According to PET-OMat-S (machine-learned potential), Sr₄SiIBr₃ (P-43m, no. 215) has an enthalpy of formation of -1.4 eV per atom.
At the DFT-PBE level, Ru₂PdNiSi₄ (Pm, no. 6) shows an enthalpy of formation of -0.6 eV per atom.
According to DFT-r2SCAN, double perovskite Ba₂ScTaO₆ has an enthalpy of formation of -3.5 eV per atom.
At the LAK level, AlB2-type CaSi₂ shows an enthalpy of formation of -0.2 eV per atom. As measured, CaSi2 (R-3m) has a formation enthalpy of -151.04 kJ/mol, or -0.52181 eV/atom.